[LDA] PdGeS3 in #36, 2D sheet, 2-layer: electron affinity (EA) = 4.98 eV
[HISS+SOC] (100) LiAg3Cl4 surface in #121, 11.6 Å thick: electron affinity (EA) = 4.66 eV
[PBEsol] (11-20) RbTlS surface in #156, 4.3 Å thick: electron affinity (EA) = 1.80 eV
[r2SCAN+rVV10] (110) SrYAgSSe2 surface in #63, 11.8 Å thick: electron affinity (EA) = 3.27 eV